Calculated properties

With r2SCAN molecular dynamics, we obtain for the recoil ejection of C from the surface of unsupported monolayer graphene (kick along the outward normal to the C atom, which has 3 C-C bonds to the surface and is outermost, 3.91 nm² cell at 0 K, one trajectory after a recoil of 21.82 eV) an attractive force drawing C back to the surface after 36.93 fs of 0.57 eV/Å and an attractive force drawing C back to the surface after 47.67 fs of 0.22 eV/Å.